## HfZrGe2O8 (I-4), neutral germanium vacancy (VGe) (site 1 of 2), cell size N_atoms = 24
DFT-PBE results
net spin moment of the cell: 4 μB

## (110)-oriented BiNbTe4 surface (Imma), 8.5-Å-thick slab
DFT-PBEsol results
surface energy: 0.25 J/m²

## Li6Sb2SeS5 (P1)
DFT-PBEsol results
theoretical band gap: 1.94 eV

## (100)-oriented Ti4CN surface (Cmmm), 14.1-Å-thick slab
DFT-r2SCAN results
density of states within about 0.2 eV of the Fermi level: 0.733 states/eV per atom